Calculated properties

formula, theory, remark, result
Ag(111)/K3Bi(0001), r²SCAN+rVV10, this method failed a lab check: work of separation, work of separation (WoS) 0.62 J/m2
TiW(100) [bcc (100)]/MgSe2(100), r²SCAN+rVV10, this method failed a lab check: work of separation, work of separation (WoS) 3.71 J/m2
Sr-terminated SrZrO3(101)/Pt(111) interface, r²SCAN+rVV10, this method failed a lab check: a work of adhesion's change between two substrates, interfacial cleavage energy 1.19 J/m2; W_ad (capped at 2γ_metal) 1.19 J/m2; contact angle 116 degrees
Sc2Si2O7(110)/tetragonal GeO2(100), r²SCAN+rVV10, -, work of separation (WoS) 0.47 J/m2; shortest distance across the interface 1.95 Å; interface dipole barrier -0.95 eV
YRh2(110)/Ba2ZnBi2(011), r²SCAN+rVV10, this method failed a lab check: work of separation, work of separation (WoS) 1.99 J/m2
Li2CO3(001)/Pd(111) interface, r²SCAN+rVV10, this method failed a lab check: a work of adhesion's change between two substrates, interfacial cleavage energy 0.52 J/m2; W_ad (capped at 2γ_metal) 0.52 J/m2; contact angle 137 degrees
AlGaAs2(100) [zincblende (110)]/MgB7(010), r²SCAN+rVV10, -, work of separation (WoS) 2.55 J/m2; shortest distance across the interface 2.12 Å; interface dipole barrier 0.53 eV
Ia-3 Dy2O3(110) on R-3c LaAlO3(11-20), r²SCAN+rVV10, -, work of separation (WoS) 1.59 J/m2; shortest distance across the interface 2.18 Å; interface dipole barrier -1.77 eV
monoclinic MoO2(100)/PbZrO3(011), r²SCAN+rVV10, this method failed a lab check: work of separation, work of separation (WoS) 1.19 J/m2
NiSi(011)/Cu(111) interface, r²SCAN+rVV10, -, interfacial cleavage energy 2.99 J/m2; W_ad (capped at 2γ_metal) 2.99 J/m2; contact angle 52 degrees; interfacial distance 1.74 Å
Mo(110)/IrP3(100), r²SCAN+rVV10, this method failed a lab check: work of separation, work of separation (WoS) 3.76 J/m2
InGaAs2(100) [zincblende (110)]/cubic CdS(110), r²SCAN+rVV10, -, interfacial separation energy per unit area 1.31 J/m2; minimum film–substrate interatomic distance 2.54 Å; interface dipole potential step -0.33 eV
P-3m1 HfS2(0001) on R-3 BaSnF6(11-20), r²SCAN+rVV10, -, work of separation (WoS) 0.22 J/m2; shortest distance across the interface 2.94 Å; interface dipole barrier -0.19 eV
ZrW2(111)/FePt(101), r²SCAN+rVV10, -, work of separation (WoS) 5.03 J/m2; shortest distance across the interface 2.70 Å; contact potential 0.26 eV
F-43m ZnS(100) on Cm AlGa3N4(010) [wurtzite (11-20)], r²SCAN+rVV10, -, work of separation (WoS) 1.67 J/m2; shortest distance across the interface 1.92 Å; interface dipole barrier -0.60 eV
Ni3S2(10-11)/tetragonal MoO2(100), r²SCAN+rVV10, -, work of separation (WoS) 0.64 J/m2; shortest distance across the interface 1.93 Å; contact potential -1.52 eV